DFT results

WMoRuRh [P4mm], 3 + 3 superlattice; TM (remark: doubtful: it includes the strain energy of another functional's geometry); heat of formation: -0.05 eV atom⁻¹
MnNiN [P2/m], (1,1) superlattice; SevenNet-0 (machine-learned potential); G_Hill: 41.19 GPa; Hill Young's modulus EH: 114.6 GPa; largest normal-mode wavenumber at the simulation cell's Brillouin-zone center: 521.4 cm-1; polycrystalline Poisson's ratio ν (Hill average): 0.391; longitudinal sound velocity vl (polycrystalline): 5.606 km/s; polycrystalline transverse sound velocity: 2.372 km/s